Calculated properties

We ran DFT-HSE06 on K2PbSnGeSe4 in Cm and found that its mixing enthalpy with respect to C2/m K2PbSn2Se4 and C2/m K2PbGe2Se4 is -2.935 meV atom⁻¹.